First-principles data

F–Si–CH2–Si–CH3 dimers at +1% strain / Quantum ESPRESSO (PBE, equivalent core) / Si 2p CLS (left atom) 1.25 eV / Si 2p XPS shift of the right-hand atom 0.56 eV
NV in diamond (charge state −1, cap: Ge, strain: (−2, −0.2, 0)%) / our DFT code (PBE, 216 sites) / zero-field splitting D 2311 MHz / ¹³C isotropic hyperfine constant a at the C1 site 134 MHz
cubic InMnCu₂ (210) (Fm-3m) / learned potential, on a structure that it relaxed and DFT didn't / ΔE_H* (MLFF energy and relaxation, not DFT-relaxed) -0.35 eV / adsorption energy of CH₃ predicted by a machine-learned interatomic potential on its own optimized structure, with no DFT optimization 0.53 eV / machine-learning force field (MLFF) ΔE_ads(H) − ΔE_ads(CH₃) after MLFF relaxation with no DFT refinement -0.88 eV
cubic LaLi₂NaH₆ (Fm-3m) / PBE / enthalpy of formation -0.4 eV per atom
tetragonal BPSe₄ (I-4) / GW (G₀W₀@r2SCAN) / theoretical VBM–CBM gap 2.3 eV
rhombohedral Sn₃Zn₄PbO₁₂ (R3) / r2SCAN+rVV10 / volume per atom 11 Å^3/atom
slab of palladium on iridium on ruthenium (0001) strained by −1.5% and held at 10 Pa and 25 °C / our DFT code (PBE) / minimum energy change for swapping with a second-layer atom 1.00 eV / activation energy for OH + H 0.65 eV / log10 of the cleaning time in s -0.75
monoclinic LaTlI₄ (C2/m) / r2SCAN+rVV10 / density 5.12 g cm⁻³ / energy above the lowest-energy combination of other phases 85 meV atom⁻¹ / E_coh 3.42 eV per atom
PdPt4Si (I4/mcm) / r2SCAN / enthalpy of formation -0.3 eV per atom
trigonal Sn₂Zr₃C₂ (P-3m1) / r2SCAN / density 7.09 g cm⁻³ / energy above the lowest-energy combination of other phases 43 meV atom⁻¹ / E_coh 6.32 eV per atom / DOS at EF 0.24 per eV per atom
rhombohedral Bi₃Ni₁₃As₁₂ (R-3m) / r2SCAN / net spin moment 0.0 μB/atom
Ba5Nb2O10 (C2) / BEEF-vdW / density 5.80 g cm⁻³
monoclinic YKRb₂F₆ / PET-MAD corrected by r2SCAN, by classical dynamics (remark: an upper limit) / log Dtr (or upper bound) for F in the ideal lattice from DFT-corrected MLIP MD at T = 800 K -8.60 cm²/s / log F-ion conductivity (or upper bound) of the defect-free crystal at 800 K -3.78 log₁₀ of S/cm
defect chalcopyrite zinc aluminum telluride, H interstitial (Hᵢ) / r2SCAN, against HSE06's band edges / donor level below the CBM 1.39 eV / Hi acceptor level above the VBM 1.13 eV / energy separation between the deepest defect level and the nearest band edge 1.13 eV
Ti2WB6 (C2/m) / r2SCAN / theoretical VBM–CBM gap 0.0 eV
tetragonal GaZnTlS₄ (I-4) / r2SCAN+rVV10 / volume per atom 22 Å^3/atom